CuHg2GaTeSe2S (space group P1, #1)
functional: vdW-DF-cx
remark: doubtful: it includes the strain energy of another functional's geometry
ΔH_mix relative to CuHg2GaTe3S (Cm) and CuHg2GaSe3S (Cm): 7.226 meV atom⁻¹